The reaction H* + H* → H2(g) (recombinative desorption) at neighbouring atoms of two dimers in one row (Si-H and Si-H) on H-covered Si0.25Ge0.75(001)-2×1, strained to the lattice of Si (−3.0%) (2.36 nm² cell) was studied in r2SCAN+rVV10 (remark: one random arrangement of the alloy), where its surface-normal dipole of the simulation cell at the TS minus that of the surface before reaction (positive outwards) equals -0.04 e Å and its Δμ⊥ per cell after the step vs. the surface before it (positive outward, any gas product removed) equals -0.04 e Å.
Within r2SCAN+rVV10, the etch step *AlF + *N + HF(g) + HF(g) → *AlF-F + *N-H + HF(g) (HF splitting its H-F bond over AlF and N, with a second HF as the proton's relay) on F-covered AlN(0001), 3 F per 4 top-layer Al (site with four N–Al bonds (1.91, 1.93, 1.94, 1.95 Å) on one N in the starting structure, 1.00 nm² per cell) (remark: other bonds change too; the polar slab has an unscreened field) is found to have a change in supercell dipole along the outward surface normal, from the pre-reaction surface to the post-reaction surface free of gaseous products of 0.22 e Å.
Within r2SCAN+rVV10, the etch step CF3I(g) → CF3 (on 1 Ga) + I (on 1 Ga), where the CF3 is held only through its F, with no bond from its C to the surface (CF3I breaking its C-I bond) on clean GaN(10-10) surface (periodic slab with a lateral area of 0.99 nm²) (remark: a far lower form of the product probably exists) is found to have a dipole change Δμ per cell along the outward surface normal (adsorbed-product state minus starting surface) of -0.19 e Å.
The etch step (*Ge)GeHF2 + HCl(g) → *GeH + GeHClF2(g) (HCl breaking the last Ge-Ge back bond) on Ge(111), with one H on each top Ge atom (1.25 nm² cell) was studied in r2SCAN+rVV10, where its out-of-plane dipole change per cell at the transition state (relative to the surface before reaction, positive outwards) equals -0.09 e Å, its Hirshfeld charge of the reacting Cl in the TS equals -0.20 e, its Hirshfeld charge of the reacting H in the TS equals -0.01 e and its change in supercell dipole along the outward surface normal, from the pre-reaction surface to the post-reaction surface free of gaseous products equals 0.27 e Å.
Within r2SCAN+rVV10, the etch step COF2(g) → COF (on 1 Mg and 1 O) + F (on 2 Mg), with the surface's Mg-O parted (COF2 breaking its C-F bond) on clean MgO(100) surface (periodic slab with a lateral area of 1.41 nm²) (remark: the product is barely a minimum) is found to have a dipole change Δμ per cell along the outward surface normal (adsorbed-product state minus starting surface) of -0.62 e Å.
Within r2SCAN+rVV10, the etch step (*Si)3SiBr + H2O(g) → (*Si)2SiBr(OH) + *SiH (H2O breaking the Si-Si back bond) on H/Si(111) at a coverage of one H on every top-layer Si atom (periodic slab with a lateral area of 1.15 nm²) is found to have a change in supercell dipole along the outward surface normal, from the pre-reaction surface to the post-reaction surface free of gaseous products of 0.09 e Å.
Within r2SCAN+rVV10, the reaction SiH3(NiPr2) → SiH3* + NiPr2* (dissociative adsorption) on bare monoclinic ZrO2(-111) (1.33 nm² cell) is found to have a change in the outward cell dipole on forming the adsorbed products, relative to the surface before the step of 0.30 e Å.
Within r2SCAN+rVV10, the reaction SiH2(NEt2)2 → SiH2(NEt2)* + NEt2* (dissociative adsorption) on clean, OH-free siloxane surface of α-quartz SiO2(0001) (periodic cell with a 1.44 nm² cross section) (remark: another bond may react more easily; may be largely strain) is found to have a change in the outward cell dipole on forming the adsorbed products, relative to the surface before the step of 0.58 e Å.
The reaction AsH2* + H* → AsH* + H2(g) (elimination from an adsorbed fragment; the group's H leaves with the other site's H) at two bonded surface atoms (Ga-AsH2 and P-H) on (110)-oriented GaP surface, otherwise free of adsorbates (periodic cell with a 1.25 nm² cross section) was studied in r2SCAN+rVV10, where its surface-normal dipole of the simulation cell at the TS minus that of the surface before reaction (positive outwards) equals 0.12 e Å and its Δμ⊥ per cell after the step vs. the surface before it (positive outward, any gas product removed) equals 0.00 e Å.
The etch step F2(g) → F (on a further Ge and a further Si) + F (on the site's neighbour Si), with the surface's Ge-Si parted (the first reaction of F2 near the Ge-Si back bond of (*Ge)(*Si)(*SiF)GeF) on dimerized Si0.5Ge0.5(100)-(2×1) with all dimer atoms singly capped by fluorine (at a site with one Ge that starts bonded to F at 1.75, Si at 2.40, Si at 2.47 and Ge at 2.44 Å, 1.22 nm² cell) was studied in r2SCAN+rVV10 (remark: one random arrangement of the alloy; the saddle may be that of another motion), where its out-of-plane dipole change per cell at the transition state (relative to the surface before reaction, positive outwards) equals 0.06 e Å and its Hirshfeld charge of the reacting Ge in the TS equals 0.19 e.